Calculated properties

- adsorbate-free W (110) facet, Cl atom (in Cl3Si; bonded to Si, and to W of the surface; one of 2 alike) of the adsorbed product of the step SiCl4 → SiCl3* + Cl*, adsorbed at an areal density of 0.88/nm²: RPBE ΔSCF on r2SCAN+rVV10 geometries (remark: not checked against measurements; the product may have lower forms) core-level Cl 2p3/2 binding-energy shift (relative to Cl bonded to Si in gaseous SiCl4, after adding the adsorbate-free surface's work function) -2.62 eV
- amorphous Ga-Zn oxide (Ga:Zn = 1:1), Zn atom (bonded to 4 O; 3.03 Å from the defect) at an O vacancy (charge 0; the missing O was bonded to 4 Zn; nearest metals Zn at 1.8 Å, Zn at 1.8 Å, Zn at 1.9 Å, Zn at 3.0 Å and Ga at 3.3 Å): r2SCAN (remark: such values missed their lab check; a learned potential made the glass) quadrupole coupling C_Q of ⁶⁷Zn -33.5 MHz, field-gradient asymmetry η 0.66